Compound	Space group	Theory	Remark	Result
Cu7P	Fm-3m	PBEsol	without LO-TO splitting	highest-frequency Γ mode without LO–TO splitting 266 cm-1
HfPtS2Se2	C2/m	optB88-vdW	-	heat of formation -1.01 eV/atom
zinc tantalate	P4_2/mnm	r²SCAN	-	heat of formation -2.78 eV/atom
In5NP3As	R3m	LAK	doubtful: it includes the strain energy of another functional's geometry	heat of formation -0.27 eV/atom